First-principles data

| Compound | Symmetry | System | Theory | Remark | Surface formation energy [J/m²] |
|---|---|---|---|---|---|
| HfAgZn | P-62m | (10-10) surface, 13.4 Å film | BEEF-vdW | doubtful: it includes the strain energy of another functional's geometry | 1.42 |